Calculated properties

A Ga atom (bonded to 5 O; to 4 O without the defect; 3.17 Å from the defect) at an O vacancy (charge 0; the missing O was bonded to 2 Ga and 1 Zn; nearest metals Ga at 1.1 Å, Zn at 2.1 Å, Ga at 2.8 Å, Ga at 3.0 Å and Ga at 3.2 Å) in am-InGaZnO₄ was studied in r²SCAN (remark: such values missed their lab check; a learned potential made the glass), where its C_Q (e²qQ/h) of ⁷¹Ga equals -12.4 MHz and its EFG tensor asymmetry equals 0.28.